{"formula": "Sc2O2S", "sg": "P-3m1", "xc": "DFT-PBEsol", "theoretical band gap E_g [eV]": 1.94}
{"formula": "Pt₂B", "sg": "Fm3̄m", "xc": "DFT-HSE06", "theoretical band gap E_g [eV]": 0.00}
{"formula": "MgZn5SSe5", "sg": "Cm", "xc": "evGW@r2SCAN", "theoretical band gap E_g [eV]": 2.63}
{"formula": "MgCdSeTe", "sg": "R3m", "case": "under 2 GPa", "xc": "DFT-r2SCAN", "theoretical band gap E_g [eV]": 1.60}
{"formula": "lutetium monotelluride", "sg": "P4/nmm", "xc": "HISS", "theoretical band gap E_g [eV]": 0.00}
{"formula": "AlSiTe", "sg": "R3̄m", "xc": "DFT (LDA)", "theoretical band gap E_g [eV]": 0.81}
{"formula": "2H-molybdenum ditelluride", "case": "under 1 GPa", "measured": "MoTe2 (P63/mmc) at ambient pressure: band gap 1.0 eV (indirect, bulk)", "xc": "HSE03", "theoretical band gap E_g [eV]": 0.96}
{"formula": "Pt₂Si₂S₅O", "sg": "Cm", "xc": "DFT-HSE06", "theoretical band gap E_g [eV]": 2.49}